HSE06 predicts that a neutral missing Sn atom (site 1 of 3) in Sn3Ge13 [Cm] (Sn-rich limit, 48-atom supercell) (remark: doubtful: it includes the strain energy of another functional's geometry) has a defect formation energy of 0.19 eV.

SevenNet-0 (machine-learned potential) gives a neutral Au-on-In antisite (next to 3 Ag, 5 Au and 2 In) in Au3Ag2In3 [C2/m] (24-atom supercell, elemental reference states) a defect formation energy of -0.01 eV.